DFT results

r²SCAN+SOC predicts that MnPdPtZn (I-4m2) has a MCA constant of 2.47 MJ/m³ and an anisotropy energy E_ani of 0.89 meV per magnetic atom.

r²SCAN+SOC predicts that Nb2FeP (P21/m) has a MCA constant of 0.32 MJ/m³ and an anisotropy energy E_ani of 0.12 meV per magnetic atom.